{"formula": "ScMgAl4", "sg": "F-43m, cubic", "xc": "DFT-r2SCAN", "avg. Bader vol. (Sc) [Å3]": 13.1, "avg. Bader vol. (Mg) [Å3]": 6.8, "avg. Bader vol. (Al) [Å3]": 22.3}
{"formula": "CoTi4(PO4)6", "sg": "R-3, rhombohedral", "xc": "r2SCAN+U", "avg. Bader vol. (Co) [Å3]": 10.9, "avg. Bader vol. (Ti) [Å3]": 6.8, "avg. Bader vol. (P) [Å3]": 2.8, "avg. Bader vol. (O) [Å3]": 15.7}